crystal; functional; remark; Δ_rE for separately adsorbed species [eV]
NbBr5* + SiCl3* → NbBr4* + SiBrCl3* step on the (10-12) surface of NbSi2 with Si termination; optB88-vdW//rev-vdW-DF2; this method puts whole depositions too far uphill; 0.28
surface decomposition of AlH(CH3)2Cl* to Al(CH3)2Cl* + H* on the Al termination of θ-CuAl2(001); rev-vdW-DF2; "this method puts whole depositions too far uphill; an adsorbate has partly split"; 0.19